First-principles data

[r²SCAN] Mg₂Pd₃Au intermetallic (Cmmm, orthorhombic): states at the Fermi level per eV per atom of its element (Pd 4d) = 0.14, states at the Fermi level per eV per atom of its element (Au 5d) = 0.079
[r²SCAN] Mg3Zr2Ga3 (Pmmm): states at the Fermi level per eV per atom of its element (Zr 4d) = 0.87, states at the Fermi level per eV per atom of its element (Ga 4s) = 0.015, states at the Fermi level per eV per atom of its element (Ga 4p) = 0.19
[r²SCAN] ScZn₂ intermetallic (P6̄2m, hexagonal): states at the Fermi level per eV per atom of its element (Sc 3d) = 0.80, states at the Fermi level per eV per atom of its element (Zn 3d) = 0.008
[r²SCAN] La₂Ni₂Sn₃ intermetallic (Cmcm, orthorhombic): states at the Fermi level per eV per atom of its element (La 5d) = 0.54, states at the Fermi level per eV per atom of its element (La 4f) = 0.052, states at the Fermi level per eV per atom of its element (Ni 3d) = 0.56, states at the Fermi level per eV per atom of its element (Sn 5s) = 0.017, states at the Fermi level per eV per atom of its element (Sn 5p) = 0.26
[r²SCAN] Ti₃PtN (titanium platinum nitride) (Imma, orthorhombic): states at the Fermi level per eV per atom of its element (Ti 3d) = 0.78, states at the Fermi level per eV per atom of its element (Pt 5d) = 0.22, states at the Fermi level per eV per atom of its element (N 2p) = 0.032
[r²SCAN] ScMnPt₂ intermetallic (I4/mmm, tetragonal): states at the Fermi level per eV per atom of its element (Sc 3d) = 0.39, states at the Fermi level per eV per atom of its element (Mn 3d) = 0.23, states at the Fermi level per eV per atom of its element (Pt 5d) = 0.11
[r²SCAN] BaCu₄Zn₉ intermetallic (I4/mcm, tetragonal): states at the Fermi level per eV per atom of its element (Ba 5d) = 0.90, states at the Fermi level per eV per atom of its element (Cu 3d) = 0.091, states at the Fermi level per eV per atom of its element (Zn 3d) = 0.008
[r²SCAN] Y₂Ni₃PdGe₄ (yttrium nickel palladium germanide) (P4̄m2, tetragonal): states at the Fermi level per eV per atom of its element (Y 4d) = 0.61, states at the Fermi level per eV per atom of its element (Ni 3d) = 0.60, states at the Fermi level per eV per atom of its element (Pd 4d) = 0.40, states at the Fermi level per eV per atom of its element (Ge 4s) = 0.039, states at the Fermi level per eV per atom of its element (Ge 4p) = 0.34
[r²SCAN] Fe₂La₂Ge₂C (C2/m, monoclinic): states at the Fermi level per eV per atom of its element (La 5d) = 0.15, states at the Fermi level per eV per atom of its element (La 4f) = 0.020, states at the Fermi level per eV per atom of its element (Fe 3d) = 0.19, states at the Fermi level per eV per atom of its element (Ge 4s) = 0.006, states at the Fermi level per eV per atom of its element (Ge 4p) = 0.057, states at the Fermi level per eV per atom of its element (C 2p) = 0.026
[r²SCAN] Li₂PtAu₅ intermetallic (I4/mmm, tetragonal): states at the Fermi level per eV per atom of its element (Pt 5d) = 0.27, states at the Fermi level per eV per atom of its element (Au 5d) = 0.054
[r²SCAN+rVV10] RaAs3 (C2/m): states at the Fermi level per eV per atom of its element (Ra 6d) = 0.025, states at the Fermi level per eV per atom of its element (As 4s) = 0.005, states at the Fermi level per eV per atom of its element (As 4p) = 0.035
[r²SCAN] Pt2NiSi (Fmmm): states at the Fermi level per eV per atom of its element (Pt 5d) = 0.21, states at the Fermi level per eV per atom of its element (Ni 3d) = 0.40, states at the Fermi level per eV per atom of its element (Si 3p) = 0.088
[r²SCAN+U+rVV10] K₂AgMnBr₆ (potassium silver manganese bromide) (P2₁/c, monoclinic): states at the Fermi level per eV per atom of its element (Ag 4d) = 0.30, states at the Fermi level per eV per atom of its element (Mn 3d) = 0.18, states at the Fermi level per eV per atom of its element (Br 4p) = 0.20
[r²SCAN+U] Mg₂FeO₄ (magnesium iron oxide) (Fd3̄m, cubic): states at the Fermi level per eV per atom of its element (Fe 3d) = 0.61, states at the Fermi level per eV per atom of its element (O 2p) = 0.82
[r²SCAN] Sc₂NiPt₂Cu intermetallic (Ibam, orthorhombic): states at the Fermi level per eV per atom of its element (Sc 3d) = 0.42, states at the Fermi level per eV per atom of its element (Ni 3d) = 0.56, states at the Fermi level per eV per atom of its element (Pt 5d) = 0.10, states at the Fermi level per eV per atom of its element (Cu 3d) = 0.049
[r²SCAN+rVV10] Pb₂AsI (R3̄m, rhombohedral): states at the Fermi level per eV per atom of its element (Pb 6s) = 0.004, states at the Fermi level per eV per atom of its element (Pb 6p) = 0.033, states at the Fermi level per eV per atom of its element (As 4s) = 0.013, states at the Fermi level per eV per atom of its element (As 4p) = 0.034, states at the Fermi level per eV per atom of its element (I 5p) = 0.002